Calculated properties

[hybrid DFT (HSE06)] Na23AuSi12O36 in P1, no. 1: calculated SOC-corrected band gap = 5.01 eV, crystal density = 2.89 g/cc, energy relative to the most stable decomposition products = 18 meV atom⁻¹